niobium monoarsenide (space group No. 109), glide by [100] on the (010) slip plane, interlayer distance across the slip plane: 1.73 Å / LDA on r2SCAN geometries (remark: not checked against measurements) / unstable stacking fault energy γ_usf with in-plane relaxation also allowed 2193 mJ/m²
OH-terminated α-cristobalite SiO2(101) bearing 4.9 single Si–OH groups per square nanometer, O atom (in C2H8GaHfO3; bonded to Ga and Hf; accepting an H bond from O) of the adsorbed product of the step Hf-O-H* + GaMe3 → Hf-O-GaMe2* + CH4 (earlier: HfCl4 binds at O-H and loses Cl as HCl, then H2O replaces the grafted group's Cl with OH, releasing HCl (three times)), adsorbed at a surface density of 0.61 × 10¹⁴ per cm² / r2SCAN ΔSCF on r2SCAN+rVV10 geometries (remark: not checked against measurements; the product may have lower forms) / O 1s chemical shift referenced to the oxygen atom bonded to 2 H in the free H2O molecule -4.15 eV / initial-state term of ΔEB(O 1s) relative to O attached to 2 H in H2O gas -0.61 eV / screening contribution to the O 1s binding energy shift with respect to O bound to 2 H atoms in gaseous H2O -3.54 eV
AlN(10-10) with NH2 and H coadsorbed one per site on all first-layer Al and N atoms respectively, band of the symmetric N-H stretch of weakly hydrogen-bonded NH2 bonded to Al (6 modes per cell) at the reacting site before the step N-H* + HfCl4 → N-HfCl3* + HCl, 0.9 nm² supercell / HSE06-D3(BJ) / average length of the stretching bonds 1.013 Å
SiO2/Si(001) structure after nitridation, O atom (bonded to 2 Si at 1.60 to 1.68 Å with an angle of 153°; 2.5 Å from the defect's centre; 0.3 Å into the amorphous SiO2 from the interface) at a regular Si-Si bond with added H (charge -1; 1.2 Å into the Si from the interface) in a stack / PBEsol ΔSCF on HSE06 geometries (remark: atoms' shifts narrowly missed their lab check; one small model of the interface; atoms move off their sites) / core-level shift (CLS) of O 1s from its mean binding energy inside the pristine (defect-free) amorphous SiO2 -1.42 eV / initial-state term of the O 1s XPS chemical shift, measured from the mean peak position within the amorphous SiO2 layer of the model without the defect -0.37 eV / final-state term in ΔEB(O 1s), taking the interior mean of the defect-free amorphous SiO2 as zero -1.05 eV
amorphous Al2O3 with 7.2 OH per 100 Å² of surface, butyltrihydroxysilane adsorbed, 1.11 nm² surface unit cell / optB88-vdW//r2SCAN+rVV10 (remark: not checked against measurements; one patch of a glass that a learned potential made; the slab has a lower form) / adsorption energy for molecular (undissociated) adsorption, negative if favorable -2.11 eV
H-containing amorphous SiOCN (11 at.% H, simulated as Si40O40N18C10H14), one HCl molecule, bottleneck in one cell, ring of 10 Si + 3 C + 2 N + 5 O, center 2.26 Å from the closest atom of the pristine glass, closest contact d(H–O) = 1.34 Å / PBE0-D3(BJ) on r2SCAN+rVV10 geometries (remark: not checked against measurements; the glass is a bond-switching model; for the intact gas, which may also react with the glass) / activation energy for permeation, from the gas phase to the top of the easiest path through the glass 1.10 eV / migration energy Em (deepest site to the peak of the lowest-barrier path across the glass) 1.67 eV
a-Si3N4 with 4.3 NH2/nm² and 4.3 NH/nm², reaction Ta(NtBu)(NMe2)3 → TaC10H27N4* (in which the surface's N-Si bond parts; Ta(NtBu)(NMe2)3 = (tert-butylimido)tris(dimethylamido)tantalum), A = 1.16 nm², P = 10 Pa / transition-state theory on r2SCAN+rVV10 (remark: this method missed its lab check on sticking probabilities; crowded by its periodic images; its edge-sharing tetrahedra may be unusually reactive; one patch of a glass that a learned potential made; the slab has a lower form; with estimated vibrations) / log10 A (s⁻¹), reaction from the adsorbed state, 250 °C 11.1 / log10[k(250 °C)/s⁻¹] for the adsorbed precursor state reacting -0.4
elemental silicon, Ru(i), charge +1, spin 1/2, about D2d symmetry, nucleus: Ru with 10 Si at 2.44 to 2.77 Å, part of the defect and with the most spin / hybrid DFT (HSE06) (remark: transition-metal guests' couplings missed their lab check; the orbital term is left out, and may be large) / ¹⁰¹Ru Fermi-contact hyperfine parameter 54.7 MHz / ¹⁰¹Ru anisotropic hyperfine constant b (A∥ = a + 2b) -19.5 MHz
hafnium(IV) chloride (space group No. 13) / rev-vdW-DF2 (remark: has imaginary modes) / closest Cl–Cl separation 3.314 Å / minimum Cl-Hf distance 2.316 Å
(010) 180° domain wall in orthorhombic Pca21 ZrO2, tetragonal-like pattern retained with a half-cell shift of the polar layers, biaxial strain of +1% normal to the polar axis / DFT-PBEsol (remark: not checked against measurements) / domain wall energy density 244.7 mJ/m² / rigid-wall hopping barrier for one step, O staying in its cation tetrahedron 60.2 mJ/m² / change in polarization across the wall, with oxygen staying in its cation tetrahedron 101.5 μC/cm2
a-InGaZnO4 cooled at a rate of 270 × 10¹² K/s, In atom (bonded to 5 O at 2.07 to 2.20 Å), melt-quench model no. 2, without defects / DFT (r2SCAN) (remark: such values missed their lab check, which had only other elements; a learned potential made the glass) / quadrupole coupling constant C_Q of ¹¹⁵In -186 MHz / η (EFG) 0.64
CH3CH2C(O)CCCHCHCH* + O* → CH3CH2C(O)CCCHCHC* + OH* on Mo(321) / harmonic transition-state theory on rev-vdW-DF2 (remark: this method missed its lab check on barriers) / log10 k_fwd (s⁻¹ per site, unit coverages) at 200 °C -0.8 / log10 k_fwd (s⁻¹ per site, unit coverages) at 300 °C 1.7 / log10 k_fwd (s⁻¹ per site, unit coverages) at 400 °C 3.4 / log10(k_rev/s⁻¹) at 300 °C, per site at unit coverages 3.6
alpha-germanium(II) telluride, Si(Te), dopant-favourable growth limit, (Δμ_Si, Δμ_Te) = (-0.11, -0.08) eV with respect to the elements / r2SCAN+rVV10 with HSE06 band edges (remark: not checked against measurements) / formation energy in the -2 charge state with the Fermi level at the valence band maximum 1.81 eV / energy of defect formation with the Fermi level at the gap centre 1.09 eV
gas-phase oxidative addition Ru(chd)(CO)2 + CH4 → RuH(CH3)(chd)(CO)2, chd: 1,3-cyclohexadiene / PW6B95-D3(BJ)//ωB97X-D3(BJ) (remark: the same calculation in ωB97M-V missed its lab check on transition metals' reaction enthalpies; a species has a lower, rearranged form) / ΔrH(298 K) 58.0 kJ/mol
ruthenium monoaluminide (space group No. 221), copper diffusing by the vacancy mechanism, Ru sublattice, paired with V_Ru, rich limits at the elemental references or the onset of spontaneous vacancy formation, other compounds not considered / DFT (r2SCAN) (remark: this method missed its lab check; an upper bound; diffusion in real samples may be far faster) / activation energy for diffusion including vacancy formation in the ruthenium-rich limit 3.92 eV / activation energy for diffusion including vacancy formation in the aluminum-rich limit 2.50 eV
gaseous VI⁻, quartet, anion of: vanadium monoiodide / ωB97X-D3(BJ) (remark: a ground state's spin is unsure) / vanadium–iodine distance 2.687 Å
clean rutile SnO2(110), surface O atom (bonded to 2 Sn, and to Hf of the adsorbate; 0.1 Å below the adsorbate-free surface's top heavy atom; one of 2 alike) beside the adsorbed product of the step HfCl4 → HfCl3* + Cl*, adsorbed at a surface density of 0.78 × 10¹⁴ per cm² / r2SCAN ΔSCF on r2SCAN+rVV10 geometries (remark: its lab check passed, but had no case like this; the product may have lower forms) / BE(O 1s) relative to E_vac of the surface prior to adsorption (single-line experimental calibration) 536.93 eV / EB(O 1s) − EB(substrate O 1s) -0.01 eV / initial-state component of the O 1s binding energy shift with respect to the substrate line -0.01 eV / core-hole screening contribution to the O 1s BE shift relative to the substrate signal 0.00 eV
amorphous Ga2O3, O atom (bonded to 3 Ga; 2.66 Å from the defect) at an O vacancy (charge 0; the missing O was bonded to 4 Ga; nearest metals Ga at 1.5 Å, Ga at 1.8 Å, Ga at 2.3 Å, Ga at 2.3 Å and Ga at 3.4 Å) / DFT (r2SCAN) (remark: such values missed their lab check; a learned potential made the glass) / ¹⁷O quadrupolar coupling constant C_Q -4.06 MHz / η (EFG) 0.86
hafnium(IV) oxide (space group No. 29), Ru(Hf) / r2SCAN with HSE06 band edges (remark: less sure for a partly filled d or f shell; the host's gap may be too narrow) / (+2/+1) charge transition level above the VBM 0.88 eV / (+2/+1) charge transition level below the CBM 5.21 eV / (+1/0) charge transition level above the VBM 2.11 eV / (+1/0) charge transition level below the CBM 3.98 eV / (0/−1) charge transition level above the VBM 2.80 eV / (0/−1) charge transition level below the CBM 3.28 eV
LaRh (space group Cmcm), r2SCAN structure, axes a < c < b / LAK + Boltzmann transport with a constant mean free path (remark: not checked against measurements) / transverse Lorentz-force magnetoresistance Δρ/ρ (mean over three axes, B × MFP = 100 T nm) 2.4 % / transverse Lorentz-force magnetoresistance Δρ/ρ (mean over three axes, B × MFP = 1000 T nm) 74 % / ordinary (orbital) longitudinal magnetoresistance averaged over three axes at a field–mean-free-path product of 100 T nm 1.0 % / ordinary (orbital) longitudinal magnetoresistance averaged over three axes at a field–mean-free-path product of 1000 T nm 25 %
the gas-phase dissociative electron attachment e⁻ + In(CF3) → In + CF3⁻ / ωB97M-V//ωB97X-D3(BJ) (remark: not checked against measurements) / reaction threshold energy from thermochemistry at 0 K 0.67 eV
the reaction CHCC(C)CHCHC* → CCHCHC(C)CC* + H* on Ir(211) / r2SCAN+rVV10//rev-vdW-DF2 (remark: not checked against measurements) / ΔE_rxn (species adsorbed separately) -0.10 eV
amorphous In-Ga oxide (In:Ga = 2:1), O atom (bonded to 2 In and 2 Ga; 3.59 Å from the defect) at an O vacancy holding one H (charge +1; as H on metal; the missing O was bonded to 3 In and 1 Ga; nearest metals In at 2.1 Å, Ga at 2.1 Å, In at 2.4 Å, In at 2.6 Å and In at 3.3 Å) / LAK on r2SCAN geometries (remark: such values missed their lab check; a learned potential made the glass) / ¹⁷O quadrupolar coupling constant C_Q 3.71 MHz
amorphous indium zinc oxide with an atomic In:Zn ratio of 1:1, O atom (neighbours Zn at 1.98 Å (which has 4 O), Zn at 2.02 Å (3 O), Zn at 2.02 Å (4 O), In at 2.17 Å (6 O); 2.92 Å from the defect) at an O vacancy (charge +1; the missing O was bonded to 1 In and 2 Zn; nearest metals Zn at 1.7 Å, Zn at 2.0 Å, In at 2.4 Å, In at 3.4 Å and Zn at 3.6 Å) / DFT (r2SCAN) (remark: not checked against measurements; a learned potential made the glass; the structure isn't a minimum in HSE06; it may ionize in a larger cell; this form is never the stable one in HSE06) / isotropic ¹⁷O hyperfine constant a_iso -28.0 MHz / principal value of A(¹⁷O) with the smallest magnitude -22.4 MHz / ¹⁷O hyperfine tensor eigenvalue of second-largest magnitude -22.5 MHz / largest-magnitude principal component of the oxygen-17 hyperfine interaction -39.3 MHz
trinickel silicide (space group No. 221), F(i), HF and H2 partial pressures of 1 bar each, compound formation neglected / PBEsol on rescaled r2SCAN geometries (remark: not checked against measurements) / log10 of the fluorine solubility (atoms per host atom) at 100 °C -68.4 / log10 of the fluorine solubility (atoms per host atom) at 400 °C -40.0 / log10 of the fluorine solubility (atoms per host atom) at 800 °C -26.7
Li-Ta co-doped wurtzite AlN with 4.17% Li and 4.17% Ta on the cation sites, relaxed lattice parameters and positions (zero stress), one Al44Li2Ta2N48 SQS, no configurational averaging / r2SCAN+rVV10 / Q_Bader(Al), mean 2.50 e / Q_Bader(Li), mean 0.87 e / Q_Bader(Ta), mean 2.53 e / Q_Bader(N), mean -2.43 e
amorphous indium zinc oxide with an atomic In:Zn ratio of 1:5, Zn atom (bonded to 4 O; 3.53 Å from the defect) at an O vacancy (charge 0; the missing O was bonded to 1 In and 3 Zn; nearest metals Zn at 1.6 Å, Zn at 1.7 Å, In at 2.2 Å, Zn at 2.6 Å and Zn at 3.1 Å) / DFT (r2SCAN) (remark: such values missed their lab check; a learned potential made the glass) / QCC C_Q for Zn-67 14.6 MHz / η (EFG) 0.27
reaction HF + SiH(GeH3)2(SiH3) → SiHF(GeH3)(SiH3) + GeH4 in aqueous solution, non-ionized species at 1 mol·L⁻¹ in pure water, solvent not modeled explicitly / r2SCAN-D4/SMD//B3LYP-D4 (remark: checked against only a few measurements; the continuum hydrates HF too weakly) / change in Gibbs energy on reaction at 25 °C -75.8 kJ/mol
an O vacancy near the interface of amorphous SiO2 on amorphous InGaZnO4, 1.2 Å into the amorphous InGaZnO4 from interface 2, at a site bonded to 3 In / hybrid DFT (HSE06) (remark: one site in one model; includes a wider rearrangement of the stack; not converged with the cell's size; a lower structure may be missing; this method missed its lab check) / effective correlation energy U_eff at charge state +1 -0.69 eV
polar orthorhombic (Pca21) HfO2 with Sc on 3.12% of the cation sites and F on 1.56% of the anion sites, stress-free, one quasi-random Hf31ScO63F cell, uniform polarization reversal through the tetragonal structure / r2SCAN+rVV10 / volume per cation site at the transition state 33.13 Å3 / calculated band-gap energy (at the transition state) 5.21 eV
interfacial C in the Ru(0001)/Ti(0001) coincidence cell, area per solute 1.01 nm², surface cell ratio 16:13, relative rotation 13.9°, residual Ti strain 2.2% / 2.2% / RPBE (remark: the same calculation in r2SCAN missed its lab check; an idealized interface, with no sites tried inside the Ti; a lower, rearranged form isn't counted; the conductor would break within itself first) / Rice-Wang embrittlement energy per solute atom, signed negative for embrittlers and positive for cohesion enhancers, solute ending up on the Ti fracture surface -0.30 eV
O vacancy decorated with H and F near the interface of amorphous Al2O3 on amorphous InGaZnO4, depth in a-Al2O3 = 2.0 Å, relative to interface 1 / hybrid DFT (HSE06) (remark: one site in one model; shallow levels aren't counted) / Fermi-level-independent charge state in the band gap of amorphous InGaZnO4 2 e